Computed values

Within r2SCAN, Mg2Ir3Zn3 (Amm2) is found to have a ρλ figure of merit along the worst transport axis of 26.9 ×10⁻¹⁶ Ω m².